DFT results

Within DFT (r2SCAN), NpAgNa₂Se₄ (P2/m, No. 10) is found to have an occupied Se 4p band centre relative to EF of -2.22 eV.
Within r2SCAN+rVV10, NbOBr2Cl (C2) is found to have an elastic stiffness C46 of 1.0 GPa.
PdSrSbO₆ (P312, No. 149) was studied in DFT (r2SCAN), where its calculated band gap equals 0.00 eV.
Y3Fe3Bi (P63/m) was studied in DFT (r2SCAN), where its mean net atomic charge of Y from Bader analysis equals 1.47 e, its mean net atomic charge of Fe from Bader analysis equals -0.81 e and its mean net atomic charge of Bi from Bader analysis equals -1.97 e.